With r2SCAN+rVV10, we obtain for InSbSe [Pnma, orthorhombic] a mass per unit volume of 5.57 g/cm3, an E_compound − E_competing phases of 14 meV per atom and a cohesive energy (E_coh) of 3.14 eV atom⁻¹.

With r²SCAN, we obtain for the Fe6Ga2B(111) surface [Fm-3m, cubic] a workfunction of 4.68 eV.

Calculations on Mg2HfO4 [C2/m, monoclinic] with r²SCAN yield a mass per unit volume of 5.42 g/cm3 and a cohesive energy (E_coh) of 6.26 eV atom⁻¹.

With r²SCAN, we obtain for CaAl2As2O7 [R32] a mass per unit volume of 3.41 g/cm3, an E_compound − E_competing phases of 18 meV per atom and a cohesive energy (E_coh) of 5.41 eV atom⁻¹.